Calculated properties

gallium at the Σ9 (221)[1-10] symmetric tilt grain boundary in fcc copper (1 solute atom per 0.77 nm²) was studied in GGA-PBEsol (remark: the same calculation in r2SCAN missed its lab check), where its lowest segregation energy, referenced to a substitutional site in bulk Cu (negative values favour segregation) equals -0.11 eV.
Within r²SCAN, F-segregated Cu(111)/3C-SiC(-1-1-1) coincidence interface, C-terminated (0.72 nm² of interface per solute atom, surface cell ratio 13:9, relative rotation 13.9°, residual SiC strain -1.4% / -1.4%) (remark: not checked against measurements; an idealized interface, with no sites tried inside the SiC) is found to have a lowest segregation energy, referenced to a substitutional site in bulk Cu (negative values favour segregation) of -0.59 eV.
P at the coincidence-site interface joining Cu(001) to TiN(001) (substitutional solute on the Cu sublattice at 1.6 Å from the interfacial plane, 0.83 nm² per solute, 13:9 supercell matching, rotation 33.7°, in-plane strain in TiN of 1.5% and 1.5%) was studied in r²SCAN (remark: not checked against measurements; an idealized interface, with no sites tried inside the TiN), where its dopant or impurity segregation energy, bulk Cu substitutional site as zero (negative if trapped) equals -1.02 eV.
Au at the Cu(111)/Ta2N(0001) coincidence interface (trigonal Ta2N, Ta-terminated) (most open Cu site, solute density 1/0.72 nm⁻², coincidence cell 13:9, twist 13.9°, ε(Ta2N) = -1.2%, -1.2%) was studied in r²SCAN (remark: not checked against measurements; an idealized interface, with no sites tried inside the Ta2N), where its dopant or impurity segregation energy, bulk Cu substitutional site as zero (negative if trapped) equals 0.06 eV.
silicon segregated at the Cu(111)∥Ti(0001) coincidence interface (1 solute per 0.66 nm², 4:3 surface unit cell match, twist angle 30°, Ti strain -0.6% and -0.6%) was studied in r²SCAN (remark: not checked against measurements; an idealized interface, with no sites tried inside the Ti), where its lowest segregation energy, referenced to a substitutional site in bulk Cu (negative values favour segregation) equals -0.41 eV.
Na segregant at the coincidence interface between Cu(111) and β-Si3N4(0001) (lowest-energy interstitial site, 1 solute per 0.50 nm², 9:1 surface-cell coincidence, twist 0°, Si3N4 strain -0.3% and -0.3%) was studied in r²SCAN (remark: not checked against measurements; an idealized interface, with no sites tried inside the Si3N4), where its dopant or impurity segregation energy, bulk Cu substitutional site as zero (negative if trapped) equals -0.31 eV.
Within RPBE, Zr at the Cu/α-Al2O3 coincidence phase boundary, (111) plane of Cu against the Al-terminated (0001) plane of α-Al2O3 (0.72 nm² of interface per solute atom, surface cell ratio 13:4, relative rotation 13.9°, residual Al2O3 strain -4.2% / -4.2%) (remark: not checked against measurements; an idealized interface, with no sites tried inside the Al2O3; the cell's two interfaces act on each other across the thin layer) is found to have a lowest segregation energy, referenced to a substitutional site in bulk Cu (negative values favour segregation) of -2.02 eV.
Within RPBE, Ni at the coincidence interface of Cu(111) with O-terminated α-quartz SiO2(0001) (one solute atom per 0.66 nm², matched at 4:1 surface cells, rotated by 0°, SiO2 strained by 2.8% and 2.8%) (remark: not checked against measurements; an idealized interface, with no sites tried inside the SiO2) is found to have a lowest segregation energy, referenced to a substitutional site in bulk Cu (negative values favour segregation) of -0.03 eV.